Computed values

[r²SCAN] Nb5Ta6(100) surface in C2/m, 11.7 Å film: mean distance to the nearest neighbour = 2.748 Å, distance between the film's outermost nuclei = 10.84 Å, shortest distance between two atoms = 2.616 Å
[HSE] ordered Cd0.2Hg0.4Zn0.4Se(100) surface in Imm2, 6.2 Å film: mean distance to the nearest neighbour = 2.527 Å, distance between the film's outermost nuclei = 4.701 Å, shortest distance between two atoms = 2.431 Å
[r²SCAN] Ga4BAs4Sb(11-20) surface in R3m, 3.9 Å film: mean distance to the nearest neighbour = 2.297 Å, distance between the film's outermost nuclei = 3.131 Å, shortest distance between two atoms = 1.985 Å
[GGA-PBEsol] NbRhO4, (001)-oriented film, about 13 Å thick (on the ordered crystal's own axes), with Se for the outermost O: mean distance to the nearest neighbour = 2.007 Å, height between the outermost atoms = 13.49 Å, distance from a replaced site to the nearest atom of the rest of the film = 2.357 Å